Simulation summary

| Compound | System | Method | Remark | Result |
|---|---|---|---|---|
| Al2O3-on-Al0.25Ga0.75N heterostructure with (0001) substrate orientation | Al atom (bonded to 3 N at 1.88 to 1.91 Å; 1.9 Å from the defect's centre; 6.0 Å into the Al0.25Ga0.75N from the interface at the Ga face (0001) of Al0.25Ga0.75N) at an N vacancy (charge 0; spin moment 1 μB; 6.1 Å into the Al0.25Ga0.75N from the interface at the N face (000-1) of Al0.25Ga0.75N) in a stack | PBEsol ΔSCF on HSE06 geometries | atoms' shifts narrowly missed their lab check; one small model of the interface; the glass has partly ordered; includes a move of the unpaired electrons, which photoemission may not show; the frozen core made Al's shifts 12% off in test molecules | Al 2p core-level shift due to final-state screening, measured from the interior average of the Al0.25Ga0.75N with the defect absent -0.51 eV |
| amorphous Al2O3 on amorphous InGaZnO4 | Al atom (bonded to 4 O at 1.74 to 1.81 Å; 3.0 Å from the defect's centre; 1.3 Å into the amorphous Al2O3 from the interface) at an O vacancy (charge +2; 2.0 Å into the amorphous Al2O3 from the interface) in a stack | PBEsol ΔSCF on HSE06 geometries | atoms' shifts narrowly missed their lab check; one small model of the interface; includes a wider rearrangement of the stack; the frozen core made Al's shifts 12% off in test molecules | Al 2p binding energy shift arising from final-state effects, relative to the average line inside the amorphous Al2O3 in the absence of the defect -0.05 eV |